First-principles data

Compound	Symmetry	Theory	Result
Bi<sub>2</sub>SbSe<sub>4</sub>	Imma	DFT-r2SCAN	density 6.852 g/cm³; mean distance to the nearest neighbour 2.926 Å; lattice constant a 8.286 Å; lattice constant b 11.61 Å; lattice constant c 8.625 Å; mean distance from the Se site to its first shell of neighbours 2.959 Å
Sc<sub>2</sub>GaAl<sub>2</sub>N<sub>5</sub>	I-4m2	PET-OMat-S+D3(BJ) (machine-learned potential)	lowest optical phonon at the zone centre (negative if imaginary) 119.7 cm⁻¹